formula  space group  method  nearest-neighbour Rh–Sn distance [Å]  nearest-neighbour Pd–Sn distance [Å]  nearest-neighbour Sc–Pd distance [Å]
Sc3RhPd2Sn3  P-62m  DFT (r2SCAN)  2.70  2.76  2.91